Computed values

Compound; Symmetry; Case; Method; Remark; Result
cubic Si; Fd-3m, #227; Cu on Si's site at the Frank partial of interstitial type, Burgers vector 1/3⟨111⟩, line along ⟨110⟩, fault plane (111), core structure: 5/7 ring, with every atom fourfold, one defect per 15.4 Å of line; HSE06 on r2SCAN geometries; not checked against measurements; "ground-state charge of the core-segregated defect with EF at the middle of the band gap -1 e; most stable charge state in the bulk with the Fermi level at mid-gap -1 e; +1/0 charge-state transition energy in the bulk crystal, away from the dislocation, referenced to the bulk valence band edge 0.17 eV; 0/-1 charge-state transition energy in the bulk crystal, away from the dislocation, referenced to the bulk valence band edge 0.45 eV; -1/-2 charge-state transition energy in the bulk crystal, away from the dislocation, referenced to the bulk valence band edge 0.97 eV"
interstitially incorporated W in amorphous HfAl2O5; -; EF = Eg/2 above the VBM; HSE06 on r2SCAN geometries; "not checked against measurements; a learned potential made the glass; a higher charge may be more stable"; most stable charge state 4 e
interstitially incorporated Na in amorphous HfAl2O5; -; EF = Eg/2 above the VBM; DD-PBE0 on r2SCAN geometries; "not checked against measurements; a learned potential made the glass"; most stable charge state 1 e
cubic SiC; F-43m, #216; Ga on Si's site at the Si core of the 30° Shockley partial, Burgers vector 1/6⟨112⟩, line along ⟨110⟩, glide plane (111), core structure: glide set, with its core atoms paired along the line, one defect per 12.3 Å of line; HSE06 on r2SCAN geometries; not checked against measurements; "ground-state charge of the core-segregated defect with EF at the middle of the band gap 1 e; most stable charge state in the bulk with the Fermi level at mid-gap -1 e; Fermi level above the bulk VBM at which the defect at the core changes between charge states +1 and -1 1.50 eV; 0/-1 charge-state transition energy in the bulk crystal, away from the dislocation, referenced to the bulk valence band edge 0.25 eV"
cubic InP; F-43m, #216; interstitial Cu at the P core of the 30° Shockley partial, Burgers vector 1/6⟨112⟩, line along ⟨110⟩, glide plane (111), core structure: glide set, with its core atoms paired along the line, one defect per 16.7 Å of line; HSE06 on r2SCAN geometries; not checked against measurements; "ground-state charge of the core-segregated defect with EF at the middle of the band gap -1 e; most stable charge state in the bulk with the Fermi level at mid-gap 1 e"
interstitially incorporated Al in amorphous Ge2As3Se5; -; EF = Eg/2 above the VBM; DD-PBE0 on r2SCAN geometries; "not checked against measurements; a learned potential made the glass; the guest binds to a flaw of the glass in some cells"; most stable charge state 1 e
cubic BN; F-43m, #216; Ti on B's site at the perfect screw dislocation, 1/2⟨110⟩ Burgers vector, ⟨110⟩ line direction, most stable core configuration found, defect spacing 10.2 Å along the line; HSE06 on r2SCAN geometries; not checked against measurements; "ground-state charge of the core-segregated defect with EF at the middle of the band gap 1 e; most stable charge state in the bulk with the Fermi level at mid-gap 1 e; Fermi level above the bulk VBM at which the defect at the core changes between charge states +1 and 0 2.94 eV; +1/0 charge-state transition energy in the bulk crystal, away from the dislocation, referenced to the bulk valence band edge 3.24 eV; 0/-1 charge-state transition energy in the bulk crystal, away from the dislocation, referenced to the bulk valence band edge 5.45 eV"
an extra Na atom in amorphous HfSiO4; -; Fermi level at mid-gap; r2SCAN+rVV10 on r2SCAN geometries; "not checked against measurements; a learned potential made the glass"; most stable charge state 1 e
cubic BAs; F-43m, #216; N on As's site at the As core of the 90° Shockley partial, Burgers vector 1/6⟨112⟩, line along ⟨110⟩, glide plane (111), core structure: glide set, with the double-period reconstruction, one defect per 13.5 Å of line; HSE06 on r2SCAN geometries; not checked against measurements; "ground-state charge of the core-segregated defect, Fermi level 46% of the gap above the valence band edge -2 e; lowest-formation-energy charge state in the bulk crystal, EF − EV = 46% of Eg 0.00 e"
an extra Mn atom in amorphous Si2N2O; -; Fermi level at mid-gap; r2SCAN+rVV10 on r2SCAN geometries; "not checked against measurements; a learned potential made the glass; no lower charge was tried; the guest binds to a flaw of the glass in some cells"; most stable charge state 0.00 e
extra molybdenum atom in a low-density model of amorphous SiO2; -; EF = Eg/2 above the VBM; PBEsol on r2SCAN geometries; "not checked against measurements; the glass is a bond-switching model; a higher charge may be more stable"; most stable charge state 1 e
interstitially incorporated Rh in amorphous ZrSiO4; -; EF = Eg/2 above the VBM; r2SCAN+rVV10 on r2SCAN geometries; "not checked against measurements; a learned potential made the glass"; most stable charge state 1 e
interstitially incorporated La in amorphous SrTiO3; -; EF = Eg/2 above the VBM; PBEsol on r2SCAN geometries; "not checked against measurements; a learned potential made the glass"; most stable charge state 3 e
interstitially incorporated Ir in amorphous Al2SiO5; -; EF = Eg/2 above the VBM; PBEsol on r2SCAN geometries; "not checked against measurements; a learned potential made the glass"; most stable charge state 1 e
extra Rh atom in H-free amorphous silicon oxycarbide with 9% C; -; EF = Eg/2 above the VBM; r2SCAN+rVV10 on r2SCAN geometries; "not checked against measurements; the glass is a bond-switching model"; most stable charge state 0.00 e
an extra Mg atom in amorphous Si4O5N2; -; Fermi level at mid-gap; r2SCAN+rVV10 on r2SCAN geometries; "not checked against measurements; a learned potential made the glass; no lower charge was tried"; most stable charge state 0.00 e
interstitial Ni impurity in a-Si:H with hydrogen concentration of 10 at.%; -; EF = Eg/2 above the VBM; DD-PBE0 on r2SCAN geometries; "not checked against measurements; a learned potential made the glass"; most stable charge state 0.00 e
cubic GaAs; F-43m, #216; Bi on As's site at the As core of the perfect 60° dislocation, Burgers vector 1/2⟨110⟩, line along ⟨110⟩, glide plane (111), core structure: glide set, with a 5/7 ring and a single period, one defect per 16.0 Å of line; HSE06 on r2SCAN geometries; not checked against measurements; "ground-state charge of the core-segregated defect with EF at the middle of the band gap 0.00 e; most stable charge state in the bulk with the Fermi level at mid-gap 0.00 e; Fermi level above the bulk VBM at which the defect at the core changes between charge states +2 and 0 0.44 eV"
cubic AlAs; F-43m, #216; interstitial Cu at the As core of the 90° Shockley partial, Burgers vector 1/6⟨112⟩, line along ⟨110⟩, glide plane (111), core structure: glide set, with the double-period reconstruction, one defect per 16.1 Å of line; HSE06 on r2SCAN geometries; not checked against measurements; "ground-state charge of the core-segregated defect with EF at the middle of the band gap -1 e; most stable charge state in the bulk with the Fermi level at mid-gap 1 e"
interstitially incorporated Ti in amorphous Si2N2O; -; EF = Eg/2 above the VBM; PBEsol on r2SCAN geometries; "not checked against measurements; a learned potential made the glass; the guest binds to a flaw of the glass in some cells"; most stable charge state 1 e
interstitially incorporated La in amorphous HfO2; -; EF = Eg/2 above the VBM; r2SCAN meta-GGA; "not checked against measurements; a learned potential made the glass"; most stable charge state 3 e
interstitially incorporated In in amorphous La2O3; -; EF = Eg/2 above the VBM; r2SCAN+rVV10 on r2SCAN geometries; "not checked against measurements; a learned potential made the glass"; most stable charge state 1 e
sp²-bonded a-BN with one extra Sc atom; -; EF = Eg/2 above the VBM; PBEsol on r2SCAN geometries; "not checked against measurements; the glass is a bond-switching model; the guest binds to a flaw of the glass in some cells; an electronic state is unsure"; most stable charge state 1 e
interstitially incorporated In in amorphous HfO2; -; EF = Eg/2 above the VBM; DD-PBE0 on r2SCAN geometries; "not checked against measurements; a learned potential made the glass"; most stable charge state 3 e
cubic AlSb; F-43m, #216; O on Sb's site at the Al core of the 30° Shockley partial, Burgers vector 1/6⟨112⟩, line along ⟨110⟩, glide plane (111), core structure: glide set, with its core atoms paired along the line, one defect per 17.5 Å of line; HSE06 on r2SCAN geometries; not checked against measurements; "ground-state charge of the core-segregated defect with EF at the middle of the band gap 1 e; most stable charge state in the bulk with the Fermi level at mid-gap -1 e; +1/-1 charge-state transition energy in the bulk crystal, away from the dislocation, referenced to the bulk valence band edge 0.74 eV"
interstitially incorporated In in amorphous Zr2Al2O7; -; EF = Eg/2 above the VBM; r2SCAN meta-GGA; "not checked against measurements; a learned potential made the glass"; most stable charge state 3 e
interstitially incorporated Ca in amorphous La2Si2O7; -; EF = Eg/2 above the VBM; r2SCAN meta-GGA; "not checked against measurements; a learned potential made the glass"; most stable charge state 2 e
extra Rh atom in densified amorphous SiO2; -; EF = Eg/2 above the VBM; DD-PBE0 on r2SCAN geometries; "not checked against measurements; the glass is a bond-switching model"; most stable charge state 1 e
extra nickel atom in amorphous SiO2 with an OH content of one group per six Si atoms; -; EF = Eg/2 above the VBM; HSE06 on r2SCAN geometries; "not checked against measurements; the glass is a bond-switching model"; most stable charge state 1 e
an extra W atom in amorphous Ta3N5; -; Fermi level at mid-gap; DD-PBE0 on r2SCAN geometries; "not checked against measurements; a learned potential made the glass"; most stable charge state 6 e
an extra Ir atom in amorphous Si4O5N2; -; Fermi level at mid-gap; PBEsol on r2SCAN geometries; "not checked against measurements; a learned potential made the glass"; most stable charge state 0.00 e
a-SiOₓ, x = 1.5, with a single Ti interstitial; -; EF = Eg/2 above the VBM; r2SCAN meta-GGA; "not checked against measurements; the glass is a bond-switching model; charge or spin leaves the guest in some cells"; most stable charge state 1 e